Q: What does DFT-r2SCAN give for Ga6Mn2P (space group #35)?
A: The E_form is -0.2 eV per atom.

Q: What does r2SCAN+rVV10 give for CuGe2Sb2 (space group #164)?
A: The ρ_calc is 6.54 g/cm³, the decomposition energy ΔEd (compound minus competing phases) is 41 meV/atom, the atomization energy per atom is 3.53 eV per atom and the density of states at the Fermi energy is 0.23 per eV per atom.

Task: estimate the DFT-r2SCAN result for Al5CoFe4 (2 1 1) (space group #83).
Answer: vacuum work function 4.6 eV

Task: estimate the r2SCAN+rVV10 result for TiMnTe2 (space group #7).
Answer: largest atom-resolved magnetic moment 4.13 μ_B, magnetisation μ0M 0.00 T and min(E_non-FM) − EFM -20.4 meV per magnetic atom